The reaction O-H* + MoOCl4 → O-MoCl4(OH)* on amorphous SiO2 with 4.1 OH per nm² (1.45 nm² cell, gas at 10 Pa) was studied in transition-state theory on HSE06-D3(BJ)//r2SCAN+rVV10 (remark: r2SCAN+rVV10 missed its lab check on sticking probabilities; one patch of a glass that a learned potential made; the slab has a lower form; with estimated vibrations), where its common logarithm of the forward reaction rate coefficient (per second, from the adsorbed state) at 250 °C equals 4.5.